DFT results

Calculations on LaIr4Zn8 in #139 with r2SCAN yield a wavelength (dip in reflectance) of 510 nm and a reflectance (dip in reflectance) of 40 %.

Calculations on La3IrS2 in #139 with r²SCAN+rVV10 yield a wavelength (dip in reflectance) of 480 nm and a reflectance (dip in reflectance) of 29 %.

Calculations on Ni3InSnS2 in R-3m with r2SCAN yield a wavelength (dip in reflectance) of 460 nm and a reflectance (dip in reflectance) of 37 %.

Calculations on Y5InTe4 in #87 with r²SCAN+rVV10 yield a wavelength (dip in reflectance) of 400 nm and a reflectance (dip in reflectance) of 27 %.

Calculations on Mg3Rh2In2 in R-3m with r2SCAN yield a wavelength (dip in reflectance) of 440 nm and a reflectance (dip in reflectance) of 45 %.

Calculations on CuAuF4 in #140 with r2SCAN yield a wavelength (dip in reflectance) of 500 nm and a reflectance (dip in reflectance) of 2 %.

With r2SCAN, we obtain for Ca2Ni6P3 in #189 a wavelength (dip in reflectance) of 550 nm and a reflectance (dip in reflectance) of 56 %.

Calculations on LaZn7 in #71 with r2SCAN yield a wavelength (dip in reflectance) of 400 nm and a reflectance (dip in reflectance) of 52 %.

With r²SCAN+rVV10, we obtain for Y3GeTe2 in #12 a wavelength (dip in reflectance) of 410 nm and a reflectance (dip in reflectance) of 29 %.

Calculations on V3Rh in #63 with r2SCAN yield a wavelength (dip in reflectance) of 420 nm and a reflectance (dip in reflectance) of 58 %.

Calculations on Pt2RhAl in #69 with r2SCAN yield a wavelength (dip in reflectance) of 690 nm and a reflectance (dip in reflectance) of 58 %.

Calculations on Sr2Pt6AlP in R-3m with r2SCAN yield a wavelength (dip in reflectance) of 460 nm and a reflectance (dip in reflectance) of 47 %.

Calculations on Ti2Ni3Zn2 in #166 with r2SCAN yield a wavelength (dip in reflectance) of 440 nm and a reflectance (dip in reflectance) of 47 %.

Calculations on YScCuIn in F-43m with r2SCAN yield a wavelength (dip in reflectance) of 520 nm and a reflectance (dip in reflectance) of 39 %.

Calculations on ThPt2 in #139 with r2SCAN yield a wavelength (dip in reflectance) of 480 nm and a reflectance (dip in reflectance) of 45 %.

Calculations on SrZn6Ga4 in #187 with r2SCAN yield a wavelength (dip in reflectance) of 610 nm and a reflectance (dip in reflectance) of 72 %.